Simulation summary

At the HSE03 level, substitutional Ga on the Si site (site 3 of 3) in HfSiC2 (P3m1) (1 in every 9 substituted) (remark: doubtful) shows a net spin moment of the cell of 0.000 μB and a largest spin moment on one atom of 0.000 μB.

According to PBEsol+D3(BJ), C substituting for N (next to 3 Al and 1 In) in In2GaAl3N6 (Cm) (1 in 18) has a net spin moment of the cell of 1 μB and a largest spin moment on one atom of 0.379 μB.

At the GGA-PBE level, a neutral H interstitial in manganese monosulfide (MnS) (R-3m) (supercell size: 28 atoms) shows a net spin moment of the cell of 1 μB and a largest spin moment on one atom of 4.075 μB.

According to GGA-PBEsol, substitutional Fe on the Ga site in ordered Ga0.25Al0.75N (P3m1) (1 in every 4 substituted) has a net spin moment of the cell of 5.002 μB and a largest spin moment on one atom of 3.726 μB.

According to GGA-PBEsol, substitutional Se on the N site (site 4 of 6) in InAl2N3 (P3m1) (1 in every 18 substituted) (remark: doubtful) has a net spin moment of the cell of 0.092 μB and a largest spin moment on one atom of 0.004 μB.

According to GGA-PBEsol, a neutral Pb vacancy (site 2 of 3) in ordered PbS0.6Se0.4 (C2/m) (supercell size: 30 atoms) has a net spin moment of the cell of 0.072 μB and a largest spin moment on one atom of 0.004 μB.

According to r2SCAN+D3(BJ), Bi substituting for Sn (site 2 of 2) in Sn2GeSiO8 (Imm2) (16.7% Bi) (remark: doubtful) has a net spin moment of the cell of 0.481 μB and a largest spin moment on one atom of 0.108 μB.

At the r2SCAN meta-GGA level, substitutional Fe on the Sn site (site 2 of 3) in HfSn3O8 (Pmmm) (1 in every 6 substituted) (remark: doubtful: the moment doesn't fit the electron count, so bands are partly filled on this k-mesh) shows a net spin moment of the cell of 2.667 μB and a largest spin moment on one atom of 2.532 μB.